## CoMg4 (Pm-3m)
DFT-HSE06 results
density of states within about 0.4 eV of the Fermi level: 0.433 states/eV per atom
highest zone-centre vibration of the computed cell: 387.2 cm⁻¹

## V3Ta2NbC6 (P4mm), neutral vanadium vacancy (site 3 of 3), 48-atom cell
DFT-r2SCAN results
density of states within about 0.4 eV of the Fermi level: 0.403 states/eV per atom

## Sc4SiS3 (I4/mmm)
DFT-HSE06 results
density of states within about 0.4 eV of the Fermi level: 0.295 states/eV per atom

## Ca2Pt2Ge (Fdd2), neutral Ge antisite on the Pt site, 30-atom cell
DFT-r2SCAN results
density of states within about 0.4 eV of the Fermi level: 0.357 states/eV per atom

## Ti2WAl (Fm-3m), Zr atom occupying a Ti lattice site, 1 in 16
DFT-PBEsol results
density of states within about 0.4 eV of the Fermi level: 0.677 states/eV per atom

## Nb4AgAu11 (Fmm2), close pair
DFT-HSE06 results
density of states within about 0.4 eV of the Fermi level: 0.458 states/eV per atom

## LiBa5Nb4O15 (R-3m), neutral Nb vacancy (6-fold site), 25-atom cell
DFT-HSE06 results
density of states within about 0.4 eV of the Fermi level: 0.704 states/eV per atom

## BaAu (Pnma), Cu atom occupying an Au lattice site, 1 in 16
vdW-DF3-opt1 results
density of states within about 0.4 eV of the Fermi level: 0.654 states/eV per atom

## MoIr (Pmma)
LAK results
density of states within about 0.4 eV of the Fermi level: 0.596 states/eV per atom

## La3IrIn3Sn2 (P31m), neutral Ir antisite on the In site, 27-atom cell
DFT-r2SCAN results
density of states within about 0.4 eV of the Fermi level: 0.401 states/eV per atom

## TaPd6Te (P4/mmm)
r²SCAN+SOC results
density of states within about 0.4 eV of the Fermi level: 0.475 states/eV per atom

## YZr3Al8 (P3m1), vanadium atom occupying a Zr lattice site (next to 12 Al, 3 Y and 1 Zr), 1 in 9
DFT-HSE06 results
density of states within about 0.4 eV of the Fermi level: 0.253 states/eV per atom
spin polarisation near the Fermi level: -8.32 %
net spin moment of the cell: 2.527 μB
largest spin moment on one atom: 2.616 μB

## Mn4AlGe (Pmc2_1), neutral Ge antisite on the Mn site (next to 3 Al, 2 Ge and 7 Mn), 24-atom cell
HISS results
density of states within about 0.4 eV of the Fermi level: 0.332 states/eV per atom
spin polarisation near the Fermi level: -27.93 %
net spin moment of the cell: 56.86 μB
largest spin moment on one atom: 4.106 μB

## Sc3C2Sb (P63/mmc)
DFT-r2SCAN results
remark: doubtful: the average over energy may be far from the value at the Fermi level itself, and can even change the other way
density of states within about 0.4 eV of the Fermi level: 0.527 states/eV per atom

## FeCo2Ga (Fm-3m), Pt substituting for Fe, 1 in 8
DFT-PBEsol results
density of states within about 0.4 eV of the Fermi level: 0.528 states/eV per atom
spin polarisation near the Fermi level: -16.99 %
net spin moment of the cell: 38.06 μB
largest spin moment on one atom: 2.774 μB

## Fe10CoPd (C2/m)
PBEsol+SOC results
density of states within about 0.4 eV of the Fermi level: 0.808 states/eV per atom
largest spin moment on one atom: 2.725 μB
largest orbital moment on one atom, in size: 0.082 μB